Simulation summary

Within DFT-PBE, trigonal Hf$_{2}$W$_{2}$AlC$_{3}$ in P$\bar{3}$m1, No. 164 is found to have a lattice parameter a of 3.212 Å and a lattice parameter c of 23.92 Å.

A (10-10) film of CsY (about 8 Å thick) was studied in DFT-PBEsol, where its lattice parameter a equals 3.726 Å, its unit-cell edge length b equals 21.40 Å, its average nearest-neighbour interatomic distance equals 3.488 Å and its vertical distance between the top and bottom atoms equals 8.290 Å.

Within DFT-r2SCAN, a La dopant on a Ba site in monoclinic BaTe$_{2}$O$_{6}$ in P2$_{1}$/m, No. 11 (site fraction 1/4) is found to have a lattice parameter a of 5.587 Å, a unit-cell edge length b of 7.412 Å, a lattice parameter c of 6.902 Å, an average distance from the dopant site to its 10 nearest neighbors of 2.824 Å and a lattice volume change on a per-atom basis of -1.221 %.

A Se dopant on a Cl site in orthorhombic LiCl in Immm, No. 71 (+1.5% (110) epitaxial strain, dopant fraction 1/27) was studied in DFT-PBEsol, where its lattice parameter a equals 3.560 Å, its unit-cell edge length b equals 3.632 Å, its lattice parameter c equals 5.137 Å, its average distance from the dopant site to its 6 nearest neighbors equals 2.632 Å and its lattice volume change on a per-atom basis equals -0.071 %.

monoclinic Se in C2, No. 5 was studied in PBE+D3(BJ), where its lattice parameter a equals 7.032 Å, its unit-cell edge length b equals 4.062 Å, its lattice parameter c equals 5.133 Å, its ρ equals 5.366 g/cm3, its average nearest-neighbour interatomic distance equals 2.444 Å and its mean bond length at the Se site for 2-fold coordination equals 2.444 Å. As measured, Se (hexagonal chains, P3121) has a density of 4.81 g/cm³ (298 K).

O substituting for N in Zr3CN2 in I4/mmm (1 in 10) was studied in DFT-PBEsol, where its lattice parameter a equals 3.246 Å, its lattice parameter c equals 13.83 Å, its average distance from the dopant site to its 6 nearest neighbors equals 2.371 Å and its lattice volume change on a per-atom basis equals 0.094 %.

Within DFT-PBEsol, orthorhombic Ga$_{2}$AsSb in Pmm2, No. 25 is found to have a lattice parameter a of 4.171 Å, a unit-cell edge length b of 4.171 Å and a lattice parameter c of 17.61 Å.

A Se dopant on a S site (site 3 of 4) in hexagonal NbW$_{3}$S$_{8}$ in P$\bar{6}$m2, No. 187 (site fraction 1/24) was studied in PBE+D3(BJ), where its lattice parameter a equals 3.193 Å, its lattice parameter c equals 24.15 Å, its average distance from the dopant site to its 3 nearest neighbors equals 2.537 Å and its lattice volume change on a per-atom basis equals 0.623 %.

trigonal Ga$_{2}$AlP$_{2}$As in P3m1, No. 156 was studied in DFT (LDA), where its lattice parameter a equals 3.874 Å and its lattice parameter c equals 9.496 Å.

Within DFT-PBE, a Ga dopant on a Si site in orthorhombic MgZnSiO$_{4}$ in Imma, No. 74 (site fraction 1/4) is found to have a lattice parameter a of 5.809 Å, a unit-cell edge length b of 5.898 Å, a lattice parameter c of 8.264 Å, an average distance from the dopant site to its 4 nearest neighbors of 1.883 Å and a lattice volume change on a per-atom basis of 2.636 %.

A Cd dopant on an In site (site 3 of 3) in tetragonal In$_{6}$AsSb$_{5}$ in P$\bar{4}$m2, No. 115 (site fraction 1/12) was studied in DFT-PBE, where its lattice parameter a equals 4.615 Å, its lattice parameter c equals 19.85 Å, its average distance from the dopant site to its 4 nearest neighbors equals 2.844 Å and its lattice volume change on a per-atom basis equals -0.222 %.

Within DFT-PBEsol, Cu2InScO4 in P2/m is found to have a lattice parameter a of 5.648 Å, a unit-cell edge length b of 3.248 Å and a lattice parameter c of 5.997 Å.